Calculated properties

substitutional N at the O site in amorphous InGaZnO4, where the host O had bonds of 1.89 Å to Ga, 2.02 Å to Zn and 2.18 Å to In by HISS (remark: a learned potential made the glass; not checked against measurements, and a related check on crystals missed; one site in one model) => charge-state transition level (+1/-1) under the CBM 1.52 eV, charge-state transition level (+1/-1) referenced to the VBM 1.87 eV